Computed values

r2SCAN+U predicts that Cu5V2O10 (P21/c) has a calculated density of 4.88 g/cm3 and an energy above the lowest-energy combination of other phases of 9 meV/atom. In experiments on it, the density is 4.96 g/cm³ (stoiberite, calculated from X-ray cell). r2SCAN gives hexagonal PdPt9 (P-6m2, no. 187) a calculated density of 20.24 g/cm3, an energy above the lowest-energy combination of other phases of 20 meV/atom, a cohesive energy E_c of 5.52 eV per atom and an electronic DOS g(E_F) of 1.75 per eV per atom. r2SCAN gives cubic Cd8O7Te (Fm-3m, no. 225) a calculated density of 7.96 g/cm3, an energy above the lowest-energy combination of other phases of 244 meV/atom, a cohesive energy E_c of 2.85 eV per atom and an electronic DOS g(E_F) of 0.05 per eV per atom. r2SCAN+rVV10 gives monoclinic Ga(HF2)F2 (P2_1/c, no. 14) a calculated density of 3.70 g/cm3, an energy above the lowest-energy combination of other phases of 22 meV/atom and a cohesive energy E_c of 3.99 eV per atom. r2SCAN+U predicts that Ca2Mn3O8 (C2/m) has a calculated density of 4.13 g/cm3 and an energy above the lowest-energy combination of other phases of -53 meV/atom. r2SCAN+rVV10 gives monoclinic YCF7 (P2_1, no. 4) a calculated density of 3.44 g/cm3, an energy above the lowest-energy combination of other phases of 35 meV/atom and a cohesive energy E_c of 5.14 eV per atom. r2SCAN+rVV10 gives monoclinic InHfPSe6 (P2_1/c, no. 14) a calculated density of 5.27 g/cm3, an energy above the lowest-energy combination of other phases of 192 meV/atom and a cohesive energy E_c of 3.80 eV per atom. r2SCAN predicts that hexagonal CoNi7 (P-6m2, no. 187) has a calculated density of 9.24 g/cm3, an energy above the lowest-energy combination of other phases of 46 meV/atom, a cohesive energy E_c of 4.62 eV per atom and an electronic DOS g(E_F) of 1.56 per eV per atom. r2SCAN gives tetragonal Y7Zn2H10 (I4/mmm, no. 139) a calculated density of 4.74 g/cm3, an energy above the lowest-energy combination of other phases of 2 meV/atom, a cohesive energy E_c of 3.61 eV per atom and an electronic DOS g(E_F) of 0.29 per eV per atom. r2SCAN+rVV10 predicts that orthorhombic Au5Ge2As3 (Pnma, no. 62) has a calculated density of 11.10 g/cm3, an energy above the lowest-energy combination of other phases of 190 meV/atom, a cohesive energy E_c of 3.52 eV per atom and an electronic DOS g(E_F) of 0.24 per eV per atom. r2SCAN+rVV10 gives monoclinic Zn3Te2Se (Cc, no. 9) a calculated density of 5.62 g/cm3, an energy above the lowest-energy combination of other phases of 13 meV/atom and a cohesive energy E_c of 2.75 eV per atom. r2SCAN+U predicts that trigonal Mn2IrO6 (P-31m, no. 162) has a calculated density of 7.68 g/cm3, an energy above the lowest-energy combination of other phases of 42 meV/atom and an electronic DOS g(E_F) of 0.17 per eV per atom. r2SCAN predicts that monoclinic Ba3V4Ag3 (C2/m, no. 12) (no spin) has a calculated density of 5.78 g/cm3, a cohesive energy E_c of 3.44 eV per atom and an electronic DOS g(E_F) of 1.037 per eV per atom. r2SCAN gives monoclinic Li4O (P2_1/m, no. 11) a calculated density of 1.06 g/cm3, an energy above the lowest-energy combination of other phases of 24 meV/atom, a cohesive energy E_c of 3.00 eV per atom and an electronic DOS g(E_F) of 0.20 per eV per atom. r2SCAN+rVV10 predicts that Bi3InTe6 (P3m1) (no spin) has a calculated density of 7.03 g/cm3 and a cohesive energy E_c of 2.82 eV per atom. r2SCAN+rVV10 gives triclinic RhNbF8 (P-1, no. 2) a calculated density of 4.30 g/cm3, an energy above the lowest-energy combination of other phases of 19 meV/atom and a cohesive energy E_c of 4.70 eV per atom. r2SCAN predicts that trigonal Ni2Au (P-3, no. 147) has a calculated density of 13.46 g/cm3, an energy above the lowest-energy combination of other phases of 26 meV/atom, a cohesive energy E_c of 4.22 eV per atom and an electronic DOS g(E_F) of 0.88 per eV per atom. r2SCAN predicts that SrV4Si2 (Cmmm) has a calculated density of 4.51 g/cm3, a cohesive energy E_c of 4.40 eV per atom and an electronic DOS g(E_F) of 0.933 per eV per atom. r2SCAN predicts that orthorhombic La2ScNiPt2C4 (Pmm2, no. 25) has a calculated density of 8.34 g/cm3, an energy above the lowest-energy combination of other phases of 131 meV/atom, a cohesive energy E_c of 6.37 eV per atom and an electronic DOS g(E_F) of 0.38 per eV per atom. r2SCAN+rVV10 gives orthorhombic (BF3)(PF3) (P2_12_12_1, no. 19) a calculated density of 2.32 g/cm3, an energy above the lowest-energy combination of other phases of 20 meV/atom and a cohesive energy E_c of 4.66 eV per atom. r2SCAN predicts that cubic HfMo (Pm-3m, no. 221) (no spin) has a calculated density of 12.56 g/cm3, a cohesive energy E_c of 5.93 eV per atom and an electronic DOS g(E_F) of 1.826 per eV per atom. r2SCAN+rVV10 predicts that MnS2 (R-3m) has a calculated density of 3.57 g/cm3, an energy above the lowest-energy combination of other phases of -46 meV/atom and a cohesive energy E_c of 4.00 eV per atom. In experiments on MnS2 (cubic, Pa-3), the density is 3.463 g/cm³. r2SCAN+U gives monoclinic Cu2Ni2O5 (C2/m, no. 12) a calculated density of 6.12 g/cm3, an energy above the lowest-energy combination of other phases of 61 meV/atom and an electronic DOS g(E_F) of 0.28 per eV per atom. r2SCAN predicts that tetragonal NaSrGeRuO6 (P4/nmm, no. 129) has a calculated density of 5.67 g/cm3, an energy above the lowest-energy combination of other phases of 98 meV/atom and a cohesive energy E_c of 4.88 eV per atom. r2SCAN predicts that trigonal In5AlO4 (P-3m1, no. 164) has a calculated density of 6.72 g/cm3, an energy above the lowest-energy combination of other phases of 30 meV/atom, a cohesive energy E_c of 4.27 eV per atom and an electronic DOS g(E_F) of 0.16 per eV per atom. r2SCAN predicts that rhombohedral Co3RhSi2 (R-3m, no. 166) has a calculated density of 8.08 g/cm3, an energy above the lowest-energy combination of other phases of 16 meV/atom, a cohesive energy E_c of 5.26 eV per atom and an electronic DOS g(E_F) of 0.49 per eV per atom. r2SCAN gives trigonal Hf2Ti2VMn6Si (P-3m1, no. 164) a calculated density of 8.13 g/cm3, an energy above the lowest-energy combination of other phases of 56 meV/atom, a cohesive energy E_c of 4.50 eV per atom and an electronic DOS g(E_F) of 0.70 per eV per atom. r2SCAN+rVV10 predicts that Ta3Ir3Bi2 (P4/nmm) has a calculated density of 16.32 g/cm3, an energy above the lowest-energy combination of other phases of 66 meV/atom, a cohesive energy E_c of 7.03 eV per atom and an electronic DOS g(E_F) of 0.65 per eV per atom. r2SCAN+rVV10 gives monoclinic Mg3SiPN5 (P2_1, no. 4) a calculated density of 3.13 g/cm3, an energy above the lowest-energy combination of other phases of 34 meV/atom and a cohesive energy E_c of 5.02 eV per atom. r2SCAN+U gives orthorhombic Al2VO4 (Imma, no. 74) a calculated density of 4.17 g/cm3 and an energy above the lowest-energy combination of other phases of 60 meV/atom. r2SCAN gives monoclinic LaAgMgSe3 (C2/m, no. 12) a calculated density of 5.86 g/cm3, an energy above the lowest-energy combination of other phases of 24 meV/atom and a cohesive energy E_c of 4.17 eV per atom. r2SCAN predicts that cubic Ta4CuC (P2_13, no. 198) has a calculated density of 14.79 g/cm3, an energy above the lowest-energy combination of other phases of 181 meV/atom, a cohesive energy E_c of 7.39 eV per atom and an electronic DOS g(E_F) of 0.94 per eV per atom.